First-principles data

Within r2SCAN, the Cs₂PbZn₂S₄ (010) surface in C2/m, #12 (slab thickness = 6.1 Å) is found to have an IP of 3.25 eV.
Al2NP in Pmc21 was studied in PBEsol, where its ΔH_f equals -0.85 eV per atom.
A neutral Zr vacancy defect (site 2 of 2) in ZrCuAl in P-6m2, #187 (simulation box of 36 atoms) was studied in r2SCAN, where its mean radial displacement of the defect's first coordination shell (positive outward) equals -0.041 angstrom and its greatest distance moved by any host atom equals 0.168 angstrom.
Within PBEsol, In incorporated on the Y sublattice (next to 2 B and 4 Se) in Y₅BSe₄ in I4/m, #87 (1/15 substitution) is found to have a ΔE_sub of 3.67 eV.